| Compound | Symmetry | Case | Method | Calculated VBM–CBM gap [eV] |
|---|---|---|---|---|
| Cd4S3Se | Cm | - | r2SCAN+D3(BJ) | 1.30 |
| Ba2GaFeO4F2 | I4/mmm | fixed Ba2ScGaO4F2 cell | DFT (r2SCAN) | 0.59 |